When M'-YTaO4 (space group P2/c) (started as Pc) is calculated with PBEsol, the d_min(Ta–any atom) is 1.875 Å.

We ran PBEsol on fergusonite lutetium tantalate (space group #15) and found that its d_min(Ta–any atom) is 1.871 Å.

When Ta2S5 (space group #10) is calculated with r2SCAN, the d_min(Ta–any atom) is 2.341 Å.